DFT results

amorphous Ga-Zn oxide (Ga:Zn = 1:5), O atom (bonded to 2 Ga and 1 Zn at 1.78 to 2.00 Å), defect-free, quenched sample 1 by r²SCAN with semicore states (remark: such values missed their lab check; a learned potential made the glass) → ¹⁷O quadrupole coupling constant (C_Q) 5.13 MHz
O-vacancy defect in a-In-Ga-Zn-O of metal composition In:Ga:Zn = 4:2:3 (atomic), 168-atom supercell, sample 6 by DD-PBE0 (remark: a learned potential made the glass; not checked against measurements; corrected for the glass's own relaxation) → Ec − E(+2/0), lowest-energy site for each charge state 0.14 eV
amorphous InGaZnO4, Ga atom (neighbours O at 1.86, 1.88 and 1.89 Å; H at 1.56 Å; nearest metal Ga at 3.05 Å; 1.56 Å from the defect) at an O vacancy holding two H (charge +1; as one H on metal and a hydroxyl; the missing O was bonded to 1 In and 2 Ga; nearest metals Ga at 2.0 Å, Ga at 2.2 Å, In at 2.3 Å, Zn at 2.9 Å and Zn at 3.0 Å) by DFT (r2SCAN) (remark: not checked against measurements; a learned potential made the glass; it may ionize in a larger cell; this method's Ga and In couplings were 30 to 70% too small in two measured radicals; the isotropic part lacks core polarization; this form is never the stable one in HSE06) → ⁶⁹Ga isotropic hyperfine coupling constant 149 MHz, principal value of A(⁶⁹Ga) with the smallest magnitude 142 MHz, gallium-69 principal hyperfine parameter A of intermediate magnitude 142 MHz, largest-magnitude principal value of the ⁶⁹Ga hyperfine tensor 162 MHz
a-BN (sp²), reaction B-N + HF → B-F + H-N of one molecule with one B-N bond, single 1.48 Å bond picked for low TS energy, attacked B 3-fold coordinated by N, leaving N 3-fold coordinated by B with its other bonds at 102° and 143° to this one by rev-vdW-DF2 on r²SCAN+rVV10 geometries (remark: barely checked against measurements; the glass is a bond-switching model; probably about 0.2 eV too low, to judge by coupled cluster on molecules; the highest of 2 saddles; the H passes by way of another atom) → ΔE‡ (relative to the separated gas molecule and glass) -0.46 eV, ΔE‡ relative to the molecule's lowest minimum beside the bond 0.05 eV
carbon-doped oxide (SiCOH) with two CH3 for every three Si (amorphous Si27C18O45H54 model), one CO molecule, lowest-energy solute site in one amorphous cell, centred 2.77 Å from the nearest atom of the solute-free host, minimum solute–host separation r(C–H) = 2.60 Å by PBE0-D3(BJ) on r²SCAN+rVV10 geometries (remark: not checked against measurements; the glass is a bond-switching model) → insertion energy (from the gas phase, negative when bound) -0.25 eV
beta-silicon nitride, Au_Si center, q = 0, S = 1/2, approximately C1 symmetry by hybrid DFT (HSE06) (remark: the ground state is unsure) → net unpaired spin on all gold atoms combined 0.28 electrons, net unpaired spin on all nitrogen atoms combined 0.69 electrons, net unpaired spin on all silicon atoms combined 0.04 electrons
H at an interstitial site in a-In2O3 by DFT (r2SCAN) (remark: a learned potential made the glass; not checked against measurements; leaves out levels buried in the valence band; some of its traps are shallow in r2SCAN, and may ionise in a larger cell) → standard deviation over sites of the filled Kohn-Sham defect level (charge -1, as a hydroxyl beside two trapped electrons) 0.23 eV
amorphous In-Ga-Zn-O (In:Ga:Zn = 1:1:2), Ga atom (neighbours O at 1.82, 1.83, 1.85 and 1.88 Å; nearest metal Ga at 3.11 Å; 4.9 Å from the defect) at an O vacancy (charge +1; the missing O was bonded to 1 In, 1 Ga and 2 Zn; nearest metals Zn at 2.2 Å, Ga at 2.3 Å, In at 2.5 Å, Zn at 2.7 Å and Zn at 2.9 Å) by DFT (r2SCAN) (remark: not checked against measurements; a learned potential made the glass; this method's Ga and In couplings were 30 to 70% too small in two measured radicals; the isotropic part lacks core polarization; this form is never the stable one in HSE06) → ⁶⁹Ga isotropic hyperfine coupling constant 44.4 MHz, principal value of A(⁶⁹Ga) with the smallest magnitude 42.6 MHz, gallium-69 principal hyperfine parameter A of intermediate magnitude 42.8 MHz, largest-magnitude principal value of the ⁶⁹Ga hyperfine tensor 47.8 MHz
F atom elimination from CFBr upon gas-phase electron capture to leave the CBr⁻ anion by PBE0-D3(BJ)//ωB97X-D3(BJ) (remark: not checked against measurements) → thermochemical onset at 0 K 3.40 eV
clean Cu(111), F atom (bonded to 3 Cu of the surface; one of 2 alike) of reacted XeF2 (split into Xe (with no bond to the surface) and 2 × F (on Cu)), surface coverage 1.14 nm⁻² by PBEsol ΔSCF on r²SCAN+rVV10 geometries (remark: not checked against measurements; other products may be lower) → ΔEB(F 1s) relative to Xe-bonded F in XeF2 gas with the surface's pre-adsorption work function added -3.39 eV
H2Se on unpassivated NiAl(110), molecular adsorbate, areal density 1.08 nm⁻² by r²SCAN+rVV10 (remark: this method missed its lab check; at best metastable, as a reacted form is lower in r2SCAN+rVV10) → E_ads (negative for stable adsorption) -0.50 eV
amorphous SiO2 with one OH group per six Si atoms (Si36O75H6 model), reaction Si-O + H2 → Si-H + H-O of one molecule with one Si-O bond, minimum from a search over such bonds by r²SCAN on r²SCAN+rVV10 geometries (remark: barely checked against measurements; the glass is a bond-switching model; probably about 0.2 eV too low, to judge by coupled cluster on molecules) → ΔE‡ (relative to the separated gas molecule and glass) 2.12 eV
ZrO2 (Pca2₁), (001) thin film, +1% biaxial misfit strain, collective polarization reversal with O²⁻ moving across the cation layers, via space group Pbcm by r²SCAN+rVV10 → mean anion displacement relative to the cations 0.708 Å, effective anion charge averaged over the switching path -2.06 e
formation of 2 H* from surface-bound H2 on the (111) facet of Rh with 2.5 Cp rings per nm² already adsorbed, slab cell with a surface area of 1.57 nm² by rev-vdW-DF2 (remark: this method missed its lab check on clean surfaces' barriers; an adsorbed state may be short-lived; the top lies below the separated reactants or products) → activation energy from the adsorbed reactant -0.02 eV
reaction Mo(EtCp)2* → Mo(cyclo[C(CH2CH2)CHCHCHCH])(EtCp)* + H* on Mo(110) by harmonic transition-state theory on rev-vdW-DF2 (remark: this method missed its lab check on barriers) → log₁₀ of the forward rate constant kf (s⁻¹) at 200 °C 6.2, log₁₀ of the forward rate constant kf (s⁻¹) at 300 °C 7.3, log₁₀ of the forward rate constant kf (s⁻¹) at 400 °C 8.1, base-10 logarithm of the per-site reverse rate constant in s⁻¹ at 300 °C and unit coverages 2.9
amorphous In-Ga-Zn-O (In:Ga:Zn = 2:1:2), In atom (bonded to 5 O; 3.59 Å from the defect) at an O vacancy holding one H (charge +1; as H on metal; the missing O was bonded to 1 In, 1 Ga and 1 Zn; nearest metals Ga at 1.8 Å, Zn at 1.9 Å, In at 2.2 Å, In at 3.5 Å and Ga at 3.5 Å) by LAK on r²SCAN geometries (remark: such values missed their lab check, which had only other elements; a learned potential made the glass) → quadrupole coupling constant C_Q of ¹¹⁵In -159 MHz
amorphous HfO2 with 6.7 OH per nm², reaction O-[C3H9Si]* + Hf(OtBu)4 → O-Hf(OtBu)3* + [C3H9Si]OtBu (Hf(OtBu)4 = tetrakis(tert-butoxo)hafnium) at a full inhibitor layer of (dimethylamino)trimethylsilane (bound by SiMe3(NMe2) + H* → SiC3H9* + C2H7N; 2.5 per nm²), less one molecule per cell,, 1.19 nm² cell, gas at 10 Pa by transition-state theory on r²SCAN+rVV10 (remark: not checked against measurements; an unconfirmed saddle; crowded by its periodic images; one patch of a glass that a learned potential made; the separated products may be too high; with estimated vibrations) → base-10 logarithm of the per-site net rate in s⁻¹ at 150 °C, assuming no competing reactions -16.5, base-10 logarithm of the per-site net rate in s⁻¹ at 250 °C, assuming no competing reactions -14.9, base-10 logarithm of the per-site net rate in s⁻¹ at 350 °C, assuming no competing reactions -13.8
α-cristobalite SiO2(101) with 4.9 single silanols per nm², reaction O-Hf(C5H5)(NMe2)2* + H2O2 → O-Hf(C5H5)(NMe2)(OOH)* + HNMe2 (co-reactant's ligand exchange; following O-H* + HfCp(NMe2)3 → O-Hf(C5H5)(NMe2)2* + HNMe2; the grafted Hf is bonded to one O of the surface), 1.63 nm² cell by r²SCAN+rVV10 → R(Hf-O) in the transition-state geometry, new bond 2.39 Å, R(H-O) in the transition-state geometry, new bond 1.62 Å, R(H-N) in the transition-state geometry, new bond 1.47 Å, R(O-H) in the transition-state geometry, shorter of the two bonds broken 1.00 Å, R(O-H) in the transition-state geometry, longer of the two bonds broken 1.09 Å, d(Hf–N) at the TS (bond cleaved) 2.16 Å
InMe3 adsorbed on amorphous Al2O3 with 7.2 OH per nm², molecular adsorbate, areal density 0.90 nm⁻² by RPA@PBEsol//r²SCAN+rVV10 (remark: not checked against measurements; one small patch, and a learned potential made the glass; the surface is metastable, as it has a lower form; at best metastable, as a reacted form is lower in r2SCAN+rVV10; a bond of the surface opens) → E_ads (negative for stable adsorption) -1.05 eV
gas-phase reaction HfMeCl3 → HfMeCl2 + Cl by PBE0-D3(BJ) → Hf-Cl bond length to the leaving ligand in the reactant 2.314 Å, summed Wiberg-Mayer bond order to the departing ligand 1.06, relaxed force constant of the dissociating bond 250 N/m, net Bader charge on the leaving group in the reactant -0.63 e, unrelaxed electronic dissociation energy 545 kJ mol⁻¹
lone Se atom on a substrate-free monolayer of hexagonal BN with one vacant N site, the relaxed defect's two sides differ, and one is called the upper by RPBE-D3(0) on r²SCAN+rVV10 geometries (remark: r2SCAN+rVV10 missed the one such barrier measured; only between two bound sites, not for getting free; leaving the opening costs more; partly strain, at r2SCAN+rVV10's lattice constant) → barrier to pass through the sheet from where it lands (from above) 3.58 eV, barrier to pass through the sheet from where it lands (from below) 3.58 eV
gas-phase dissociative electron attachment e⁻ + GaMe2(NCO) → GaMe2⁻ + NCO by r²SCAN-D4//ωB97X-D3(BJ) (remark: not checked against measurements) → thermochemical onset at 0 K 3.66 eV
a single Mg adatom on Ni(111) by r²SCAN+rVV10 (remark: this method missed its lab check on barriers) → Ed (hopping, easiest direction) 0.043 eV
perovskite-phase SrTiO3, (001) film clamped to the lattice of SrNbO3, space group Ima2, pseudocubic axes a ≤ b, single domain at 0 K and fixed strain by r²SCAN+rVV10 with PBEsol's Born charges and ε∞ (remark: this method missed its lab check; the cell is polar, so this may be a frozen ferroelectric's response; omits the quantum motion that keeps real SrTiO3 non-polar) → lowest principal static k-value 29.1, second-largest principal static dielectric constant 59.0, largest principal zero-frequency dielectric constant 61.4
Al-site Ru at the [1-10] symmetric tilt Σ3 (112) grain boundary in CsCl-type RuAl, 0.87 nm² per antisite atom by DFT (r2SCAN) (remark: not checked against measurements; the host has moments that may be an artifact) → impurity segregation energy at the most favourable site with respect to a substitutional lattice site in bulk RuAl (negative = exothermic) -0.98 eV
Si-doped wurtzite GaN with Si on 18.8% of cation sites and charge-compensating vacancies on 6.25% of cation sites, zero stress, one Ga36Si9N48 SQS supercell, coherent switching path through the planar layered-hexagonal structure by DFT-PBEsol (remark: not checked against measurements) → switching barrier Eb 400.4 meV per formula unit, end-point energy difference of the switching path (final minus initial) at fixed dopant arrangement 9.1 meV per formula unit, Psp (half the switching charge along c) 138.6 μC/cm2
an isolated pair of neutral N and Cd atoms, lowest electronic state found, relative to the separate atoms by scalar-relativistic MP2 (remark: not checked against measurements) → interaction energy at a separation of 0.45 Å 945.2 eV, interaction energy at a separation of 0.5 Å 701.3 eV, interaction energy at a separation of 0.6 Å 387.4 eV, interaction energy at a separation of 0.7 Å 220.8 eV, interaction energy at a separation of 0.8 Å 131.4 eV, interaction energy at a separation of 0.9 Å 81.08 eV
the gas-phase reaction Sc(MeCp)3 + NH3 → Sc(MeCp)2(NH2) + MeCpH by ωB97M-V//PBE0-D3(BJ) (remark: not checked against measurements; the barrier from the reactants' complex may be much higher) → enthalpy of activation, ΔH‡, at T = 298 K for a single step, with separated reactants as the zero of enthalpy 24.9 kJ mol⁻¹, one-step free-energy barrier at T = 298 K and p = 1 bar, measured from the isolated reactants 69 kJ mol⁻¹, one-step free-energy barrier at T = 500 K and p = 1 bar, measured from the isolated reactants 99 kJ mol⁻¹, one-step free-energy barrier at T = 700 K and p = 1 bar, measured from the isolated reactants 129 kJ mol⁻¹
clean TiN(100) slab, C atom (bonded to H and 2 C; one of 2 alike) of intact adsorbed CoCp(CO)2, surface coverage 0.86 nm⁻² by PBEsol ΔSCF on r²SCAN+rVV10 geometries (remark: not checked against measurements; partly dissociated, with a bond stretched by over 18%) → core-level C 1s binding-energy shift (relative to C bonded to H, 2 C and Co in gaseous CoCp(CO)2, after adding the adsorbate-free surface's work function) -4.11 eV
amorphous Ga2O3 (a-Ga2O3), Ga atom (bonded to 4 O; to 6 O without the defect; 2.93 Å from the defect) at interstitial H (charge +1; as a hydroxyl; nearest metals Ga at 2.5 Å, Ga at 2.6 Å, Ga at 2.9 Å, Ga at 3.0 Å and Ga at 3.3 Å) by DFT (r2SCAN) (remark: not checked against measurements; a learned potential made the glass; without the cell's charged background, about 0.2 eV higher per unit of positive charge; with the core hole its sign may differ) → initial-state chemical shift of the Ga 1s binding energy from its mean in the defect-free film -0.12 eV, initial-state contribution to the Ga 1s binding energy shift, referenced to the same atom with no defect present 0.37 eV
the product complex of the gas-phase ligand exchange Si(CH3)4 + BH3 → SiH(CH3)3 + BH2CH3, singlet by ωB97X-D3(BJ) → entropy with respect to the infinitely separated reactants (298 K, 1 bar) -118.4 J/(mol K), length of the extra silicon-boron bond connecting the two reaction partners 2.28 Å, MBO(Si–B) for the additional bond between reactants 1 and 2 0.30, length of the extra silicon-hydrogen bond connecting the two reaction partners 2.08 Å, MBO(Si–H) for the additional bond between reactants 1 and 2 0.20, total Hirshfeld charge of the reactant 1 fragment 0.15 e
Hf0.5Zr0.5O2 (Pca2₁), εxx = εyy = -3% referred to the polar phase's (111) plane, this phase's own lowest-energy orientation, one SQS realization, Hf16Zr16O64 by DFT (r2SCAN) (remark: not checked against measurements) → ΔE vs. polar Pca21 film -0.8 meV per formula unit